{"formula": "KAlMo2O8", "sg": "P-3m1", "case": "at 1.5 GPa", "xc": "DFT (PBEsol)", "lowest optical phonon at the zone centre (negative if imaginary) [cm⁻¹]": -35.19, "mean electronic relative permittivity": 3.191, "long-wavelength refractive index (mean over directions)": 1.786, "birefringence (extraordinary less ordinary index)": -0.045}
{"formula": "Hf3Zr3Ti2O16", "sg": "C2", "case": "+1% biaxial strain in the (010) plane", "xc": "DFT (PBE)", "volume [Å³ per atom]": 11.4}
{"formula": "antiferrodistortive strontium titanium oxide", "case": "ε_[001] = -1%, uniaxial", "xc": "PBEsol+U", "energy relative to the unstrained cell [meV/atom]": 1.144, "uniaxial stress, positive in tension [GPa]": -2.870}
{"formula": "orthorhombic MoWGe2Si2", "sg": "#38", "xc": "DFT-LDA", "density of states within about 0.4 eV of the Fermi level [states/eV per atom]": 0.176}
{"formula": "orthorhombic Sn2Ni2Cu3Ag", "sg": "#25", "xc": "DFT (PBEsol)", "density of states within about 0.2 eV of the Fermi level [states/eV per atom]": 0.447}
{"formula": "hexagonal TaTi", "sg": "#187", "xc": "PET-MAD-S 1.6 (machine-learned potential)", "volume [Å³ per atom]": 17.9}
{"formula": "trigonal Ga3NP2", "sg": "#156", "xc": "PET-OMat-S (machine-learned potential)", "elastic constant C44 [GPa]": 47.91, "Poisson's ratio (Hill average)": 0.253, "Vickers hardness (empirical estimate) [GPa]": 7.832, "longitudinal speed of sound in a polycrystal [km/s]": 5.935, "transverse speed of sound in a polycrystal [km/s]": 3.415, "elastic Debye temperature [K]": 432.9}
{"formula": "monoclinic titanium orthosilicate (TiSiO4)", "sg": "#3", "case": "ε_[010] = -1.6%, uniaxial", "xc": "DFT (PBEsol)", "volume [Å³ per atom]": 15.7}
{"formula": "MnCoNi2", "sg": "Pmmm", "case": "-3% uniaxial strain along [100], other dimensions held", "xc": "SevenNet-l3i5 (machine-learned potential)", "energy relative to the unstrained cell [meV/atom]": 10.85, "uniaxial stress, positive in tension [GPa]": -10.95}
{"formula": "PbNb2O6", "sg": "R3", "xc": "DFT (PBE)", "lattice constant a [Å]": 10.63, "lattice constant c [Å]": 11.81, "density [g/cm³]": 6.327, "mean distance to the nearest neighbour [Å]": 1.972, "measured": "PbNb2O6 (phase not stated): density = 6.6 g/cm³ (298 K)"}
{"formula": "RuCoPdSi6", "sg": "Imm2", "xc": "DFT (r2SCAN)", "density of states within about 0.2 eV of the Fermi level [states/eV per atom]": 0.194}
{"formula": "tetragonal Ba2F2ClI", "sg": "#99", "case": "ε_[110] = +0.5%, uniaxial", "xc": "DFT (PBEsol)", "remark": "without LO-TO splitting", "highest zone-center phonon frequency [cm⁻¹]": 274}
{"formula": "rhombohedral elemental antimony", "case": "P = 1.5 GPa", "xc": "PBE+D3(BJ)", "remark": "doubtful", "density of states within about 0.2 eV of the Fermi level [states/eV per atom]": 0.100}
{"formula": "cubic SnZrBa2O6", "sg": "#225", "case": "ε_[111] = +1.5%, uniaxial", "xc": "RPBE", "mean electron effective mass [electron masses]": 0.45}
{"formula": "InGa5P2As4", "sg": "Pm", "xc": "DFT (PBE)", "volume [Å³ per atom]": 23.8}
{"formula": "Ag2AuSn", "sg": "P3m1", "case": "+1.5% biaxial strain in the (0001) plane, other dimensions held", "xc": "DFT (PBEsol)", "remark": "doubtful", "density of states within about 0.2 eV of the Fermi level [states/eV per atom]": 0.315}